First-principles data

PBEsol on r²SCAN+rVV10 geometries run on shorted metal-ferroelectric-metal structure of Pca2_1 Hf0.5Zr0.5O2(001) with N-terminated MoN(0001) as top and bottom electrodes, 8 cation planes thick, ordered alloy, NiAs-type MoN strained to fit the film, abrupt single-domain model, polarization counted from cubic fluorite (remark: not checked against measurements; the electrode is strained by up to 8.1%; an electrode reconstructed) finished: out-of-plane electric field in the film (negative if it opposes the polarization) = 2.0 MV/cm
r²SCAN+rVV10 run on short-circuited Cu/o-Hf0.5Zr0.5O2/Cu heterostructure (polar Pca2_1 phase, all layers (111)-oriented), 6 cation planes thick, ordered alloy, fcc Cu strained to fit the film, abrupt single-domain model, polarization counted from cubic fluorite (remark: not checked against measurements; the electrode is strained by up to 5.7%) finished: out-of-plane electric field in the film (negative if it opposes the polarization) = -0.8 MV/cm
r²SCAN+rVV10 run on short-circuited Pt/o-ZrO2/Pt heterostructure (polar Pca2_1 phase, all layers (111)-oriented), 6 cation planes thick, fcc Pt strained to fit the film, abrupt single-domain model, polarization counted from cubic fluorite (remark: not checked against measurements) finished: out-of-plane electric field in the film (negative if it opposes the polarization) = -0.6 MV/cm
RPBE on r²SCAN+rVV10 geometries run on RhAl(110)/Pca2_1-Hf0.5Zr0.5O2(001)/RhAl(110) heterostructure under short-circuit boundary conditions, 8 cation planes thick, ordered alloy, CsCl-type RhAl strained to fit the film, abrupt single-domain model, polarization counted from cubic fluorite (remark: not checked against measurements) finished: out-of-plane electric field in the film (negative if it opposes the polarization) = 2.2 MV/cm
r²SCAN+rVV10 run on wurtzite AlN(0001) film sandwiched between O-terminated RuO2(100) electrodes under short-circuit conditions, 8 cation planes thick, rutile RuO2 strained to fit the film, single domain (remark: not checked against measurements; an electrode reconstructed; an interface reacted) finished: out-of-plane electric field in the film (negative if it opposes the polarization) = -8.5 MV/cm
PBEsol on r²SCAN+rVV10 geometries run on short-circuited Mo/o-Hf0.5Zr0.5O2/Mo heterostructure (polar Pca2_1 phase, all layers (001)-oriented), 8 cation planes thick, ordered alloy, bcc Mo strained to fit the film, abrupt single-domain model, polarization counted from cubic fluorite (remark: not checked against measurements; the electrode is strained by up to 5.6%) finished: out-of-plane electric field in the film (negative if it opposes the polarization) = 1.4 MV/cm
LDA on r²SCAN+rVV10 geometries run on Au(111)/w-ZnO(0001)/Au(111) capacitor in short circuit, 8 cation planes thick, fcc Au strained to fit the film, abrupt single-domain model (remark: not checked against measurements; an electrode reconstructed; carriers spilled into the film in r2SCAN+rVV10, so barriers and fields reflect a pinned band edge, not the interface) finished: out-of-plane electric field in the film (negative if it opposes the polarization) = -2.5 MV/cm
PBEsol on r²SCAN+rVV10 geometries run on a shorted capacitor of wurtzite AlN (0001) between O-ended IrO2(100) electrodes, 8 cation planes thick, rutile IrO2 strained to fit the film, single domain (remark: not checked against measurements; an electrode reconstructed; an interface reacted) finished: out-of-plane electric field in the film (negative if it opposes the polarization) = -1.3 MV/cm
LDA on r²SCAN+rVV10 geometries run on tetragonal-phase (P4mm) PbTiO3(001) with SrO-terminated SrNbO3(001) top and bottom contacts shorted together, 17 cation planes thick, ending in TiO2, cubic perovskite SrNbO3 strained to fit the film, abrupt single-domain model (remark: not checked against measurements; sensitive to the k-mesh; carriers spilled into the film in r2SCAN+rVV10, so barriers and fields reflect a pinned band edge, not the interface) finished: out-of-plane electric field in the film (negative if it opposes the polarization) = -1.7 MV/cm
RPBE on r²SCAN+rVV10 geometries run on a shorted capacitor of polar (Pca21) Hf0.5Zr0.5O2 (111) between Ru(0001) electrodes, 6 cation planes thick, ordered alloy, hcp Ru strained to fit the film, abrupt single-domain model, polarization counted from cubic fluorite, with 1/2 N added for each outermost cation at its top interface, polarized away from the top interface (remark: not checked against measurements) finished: out-of-plane electric field in the film (negative if it opposes the polarization) = -0.5 MV/cm
TASK on r²SCAN+rVV10 geometries run on wurtzite Al0.67Sc0.33N(0001) sandwiched between short-circuited Re(0001) electrodes, 8 cation planes thick, ordered alloy with zigzag chains of the rarer cation, hcp Re strained to fit the film, abrupt single-domain model (remark: not checked against measurements) finished: out-of-plane electric field in the film (negative if it opposes the polarization) = 0.5 MV/cm
PBEsol on r²SCAN+rVV10 geometries run on a shorted capacitor of wurtzite Al0.67Sc0.33N (0001) on Ti-ended TiN(111) and under Al(111), 8 cation planes thick, ordered alloy with zigzag chains of the rarer cation, rock-salt TiN and fcc Al strained to fit the film, abrupt single-domain model, polarized away from the top interface (remark: not checked against measurements; the bottom electrode is strained by up to 5.6%; an electrode reconstructed) finished: out-of-plane electric field in the film (negative if it opposes the polarization) = 3.7 MV/cm